DFT (r2SCAN) gives silicon-site indium in reidite (ZrSiO₄) (space group No. 88) (1 in 10) a net spin moment of the cell of 1 μB and a largest spin moment on one atom of 0.085 μB.
DFT (r2SCAN) gives oxygen-site nitrogen (site 2 of 3) in monoclinic SrVP₂O₈ (space group No. 12) (1 in 24) (remark: doubtful: the cell isn't fully relaxed) a net spin moment of the cell of 4 μB and a largest spin moment on one atom of 0.863 μB.
optPBE-vdW predicts that aluminum-site tin (next to 1 C and 3 N) in rhombohedral Al₆C₃N₂ (space group No. 166) (1 in 24) (remark: doubtful) has a net spin moment of the cell of 0.157 μB and a largest spin moment on one atom of 0.005 μB.
DFT (r2SCAN) gives aluminum-site tin (site 1 of 4) in trigonal NiCu₅Al₄ (space group No. 156) (8.33% Sn) (remark: doubtful) a net spin moment of the cell of 1.377 μB.
DFT (LDA) gives copper-site antimony in delafossite YCuO₂ (space group No. 166) (1 in 7) a net spin moment of the cell of 1.976 μB and a largest spin moment on one atom of 0.434 μB.
DFT (r2SCAN) gives the neutral hydrogen interstitial in trigonal SrCu₂GeS₄ (space group No. 154) (24-atom cell) a net spin moment of the cell of 0.934 μB and a largest spin moment on one atom of 0.179 μB.
vdW-DF-cx predicts that iron-site manganese (site 2 of 2) in triclinic LiFeO₃ (space group No. 1) (1 in 6) (remark: not the ground state; doubtful: the moment doesn't fit the electron count, so bands are partly filled on this k-mesh) has a net spin moment of the cell of 16.85 μB and a largest spin moment on one atom of 2.230 μB.
DFT (PBEsol) gives nitrogen-site oxygen (next to 5 Al and 1 Ga) in tetragonal GaAl₂N₃ (space group No. 129) (1 in 24) (remark: doubtful) a net spin moment of the cell of 0.116 μB and a largest spin moment on one atom of 0.015 μB.